Simulation summary

## half-Heusler TiNiPb [F-43m]
PET-OMat-S+D3(BJ) (machine-learned potential) results
lowest zone-center optical phonon frequency (negative if imaginary): 197.7 cm⁻¹

## titanium orthosilicate [Cmmm]
rigid-ion Morse (force field) results
lowest zone-center optical phonon frequency (negative if imaginary): 38.25 cm⁻¹

## Mg-W-Au compound Mg$_{3}$WAu$_{12}$ [P4/mmm]
EAM (force field) results
lowest zone-center optical phonon frequency (negative if imaginary): 28.43 cm⁻¹

## iridium gallium oxide (IrGa$_{2}$O$_{6}$) [Pnnm]
MACE-MPA-0 (machine-learned potential) results
lowest zone-center optical phonon frequency (negative if imaginary): 65.21 cm⁻¹

## tetragonal TiCrIr₆ [No. 123]
PBEsol results
lowest zone-center optical phonon frequency (negative if imaginary): 110.4 cm⁻¹

## Sc-Fe compound Sc$_{2}$Fe$_{17}$ [R-3m]
MACE-MPA-0 (machine-learned potential) results
lowest zone-center optical phonon frequency (negative if imaginary): 82.84 cm⁻¹

## B$_{2}$CRh$_{2}$Y [I4/mmm], at 20 GPa
PET-OMat-S (machine-learned potential) results
lowest zone-center optical phonon frequency (negative if imaginary): 106.1 cm⁻¹

## strontium tin selenide (SrSnSe$_{2}$) [Pmc2$_{1}$]
MACE-MPA-0 (machine-learned potential) results
lowest zone-center optical phonon frequency (negative if imaginary): 27.03 cm⁻¹

## In$_{2}$O$_{5}$SeSr$_{3}$ [P4/mmm]
r2SCAN results
lowest zone-center optical phonon frequency (negative if imaginary): -76.37 cm⁻¹

## strontium lead telluride (SrPb$_{2}$Te$_{3}$) [P-3m1]
LDA results
lowest zone-center optical phonon frequency (negative if imaginary): 50.53 cm⁻¹

## Fe-Cu-Pd-Ru compound Fe$_{6}$Cu$_{3}$PdRu$_{2}$ [P4/mmm]
PET-OMat-S (machine-learned potential) results
lowest zone-center optical phonon frequency (negative if imaginary): 51.21 cm⁻¹

## MgZrNi [P-62m]
PBEsol results
lowest zone-center optical phonon frequency (negative if imaginary): 90.36 cm⁻¹

## cadmium zinc telluride (CdZnTe$_{2}$) [R3m], biaxial ε$_{∥}$ = -2%, (0001) plane
bond-order (force field) results
lowest zone-center optical phonon frequency (negative if imaginary): 61.21 cm⁻¹

## SeTeZn$_{2}$ [P-4m2]
PBEsol results
lowest zone-center optical phonon frequency (negative if imaginary): 56.87 cm⁻¹

## calcium tantalum platinum silicide (Ca$_{2}$TaPt$_{4}$Si$_{3}$) [P-4m2]
PBEsol results
lowest zone-center optical phonon frequency (negative if imaginary): 59.68 cm⁻¹

## CdHgSSe [P3m1]
PBEsol results
lowest zone-center optical phonon frequency (negative if imaginary): 28.65 cm⁻¹

## scandium gallium oxide (ScGaO$_{3}$) [R-3]
PBEsol results
lowest zone-center optical phonon frequency (negative if imaginary): 173.0 cm⁻¹
direction-averaged optical dielectric constant: 4.560
mean long-wavelength refractive index: 2.135
refractive index difference n$_{e}$ − n$_{o}$: -0.178

## UPt2P2 [P4/nmm]
MACE-MPA-0 (machine-learned potential) results
lowest zone-center optical phonon frequency (negative if imaginary): -45.16 cm⁻¹

## Fe-Pd-Ni compound FePdNi [I4mm]
EAM (force field) results
lowest zone-center optical phonon frequency (negative if imaginary): 139.1 cm⁻¹

## CuS$_{2}$Sc$_{4}$Se [P2/m]
MACE-MPA-0 (machine-learned potential) results
lowest zone-center optical phonon frequency (negative if imaginary): 78.81 cm⁻¹

## Nb-Ru-Co-Al compound NbRu$_{5}$CoAl$_{5}$ [I-4m2]
SevenNet-l3i5 (machine-learned potential) results
lowest zone-center optical phonon frequency (negative if imaginary): 91.78 cm⁻¹

## scandium bismuth telluride (Sc$_{3}$BiTe$_{2}$) [Immm]
PET-OMAD-S (machine-learned potential) results
lowest zone-center optical phonon frequency (negative if imaginary): 52.00 cm⁻¹

## F$_{3}$NiO [C2/m]
rVV10 results
lowest zone-center optical phonon frequency (negative if imaginary): -92.58 cm⁻¹

## vanadium telluride (V$_{3}$Te) [I-42m]
PBEsol results
lowest zone-center optical phonon frequency (negative if imaginary): -66.27 cm⁻¹